- Sr₂ScAlSe₅(010) surface in Cmc2₁, top layer a half-occupied layer of Se, then Se: r2SCAN+rVV10 calculated surface band gap 0.96 eV
- hexagonal SrNiO₃(101̄0) surface, top layer Sr, then O: r2SCAN+U calculated surface band gap 1.75 eV